Simulation summary

film of FeNi3(110) on CaMgC2O6(10-11)
functional: r²SCAN+rVV10 with HSE06 band edges
remark: this method failed a lab check: a barrier's change between two metals on one substrate
n-SBH: 2.59 eV
p-SBH: 4.61 eV

H as an interstitial at the interface of NiSi(100) on Si(111), 1.3×10¹⁴ per cm²
functional: HSE06 hybrid DFT
remark: an idealized interface; the same calculation in r2SCAN failed its lab check
Schottky barrier height for electrons, φBn: 0.46 eV
hole barrier height: 0.69 eV